- GeBi2Te4 (R3m), sheet, 1 layer: r2SCAN+rVV10 (remark: doubtful) E_vac − E_VBM 4.78 eV
- alpha-silicon nitride, point defect O(N) (site 3 of 4), 1-in-16 replacement: DFT (PBE) substitution energy 0.80 eV